Calculated properties

Q: What does hybrid DFT (HSE06) give for La₂Pt₃Pb₂Bi₂ [P3m1]?
A: The calculated band gap is 0.0 eV.

Q: What does DFT (PBEsol) give for NdCu₂Ge₂ [I4/mmm] (remark: 4f moments left out)?
A: The net moment is 0.0 μB per atom.